Calculated properties

1. clean Si(111)-2×2 with adatoms, band of the antisymmetric Sn-H stretch of SnH3 bonded to Si (2 modes per cell) at the reacting site after the step SnH4(g) → SnH3* + H* (at an adatom and the nearest rest atom (bare Si and bare Si)), 1.5 nm² cell: rev-vdW-DF2 (remark: the product may have lower forms) intensity-weighted mean harmonic frequency 1831 cm-1
2. dried amorphous SiO2, with strained, exposed Si and 1.4 free OH per nm², band of the antisymmetric Si-O stretch of O bonded to two Si (one mode per cell) at the reacting site after the step O-H* + SiMe3(NMe2) → O-SiMe3* + HNMe2, 1.5 nm² cell: r2SCAN+rVV10 (remark: such values missed their lab check in r2SCAN+rVV10; one small patch, and a learned potential made the glass; the product may have lower forms) harmonic frequency 1140 cm-1, harmonic vibrational frequency upon H-to-D isotopic substitution 1141 cm-1
3. beta-silicon nitride [P63/m], complex of Mg substituting for Si and Mg substituting for Si (Mg_Si–Mg_Si), charge -2, C1 symmetry, local vibrational mode: the 2nd highest of 2 found about its light atoms, mostly of atoms other than the defect's Mg: HSE06 at r2SCAN's lattice (remark: the defect has a further local mode, which wasn't calculated; further local modes may be missing) harmonic vibrational frequency 1201 cm-1
4. hydroxylated α-Al2O3(0001), with 15.3 bridging OH per nm², band of the antisymmetric C-H stretch of CH3 bonded to Si (4 modes per cell) at the reacting site after the step O-H* + SiMe2(NMe2)2 → O-SiMe2(NMe2)* + HNMe2, 1.4 nm² cell: PBEsol (remark: such values missed their lab check in r2SCAN+rVV10; the product may have lower forms) intensity-weighted mean harmonic frequency 3027 cm-1
5. monoclinic hafnia, complex of a missing O atom and C substituting for O (V_O–C_O), charge +4, at a 4-fold site of O and a 3-fold site of O, C1 symmetry, local vibrational mode: the only one: RPBE at r2SCAN's lattice (remark: its lab check passed, but had no case like this) harmonic vibrational frequency 930 cm-1
6. Si0.5Ge0.5(100)-(2×1), with one H on each dimer atom, band of the umbrella of CH3 bonded to N (mixed with the antisymmetric deformation of CH3 bonded to N; 7 modes per cell) at the reacting site after the step Si-H* + Hf(NMe2)4 → Si-Hf(NMe2)3* + HNMe2, 1.2 nm² cell: rev-vdW-DF2 (remark: one random arrangement of the alloy; the product may have lower forms) intensity-weighted mean harmonic frequency 1406 cm-1